Simulation summary

Calculations on a germanium dangling bond back-bonded to three O atoms with an F atom added, near the interface of GeO₂ on germanium(110) (2.0 Å deep in a-GeO₂, measured from interface 2) with DFT-r2SCAN (remark: one site in one model; the site was built around H, so may be tight; a lower structure may be missing; not checked against measurements) yield a binding energy of F referenced to interstitial F (4.9 Å into the amorphous GeO₂), Fermi energy at the VBM of Ge, positive = bound of 2.21 eV, a F binding energy, E_F at the center of the Ge band gap, reference interstitial F 4.9 Å into amorphous GeO₂, positive when bound of 2.08 eV and an E_b,F (positive if bound) w.r.t. interstitial F 4.9 Å into amorphous GeO₂ at E_F = E_C(Ge) of 1.95 eV.